Within r²SCAN + SOC, CaBeSbH (P3m1) is found to have a valence-band split-off energy of 0.52 eV, a valence-band spin splitting Δ_v of 0.00 meV and a conduction-band spin splitting of 0.00 meV.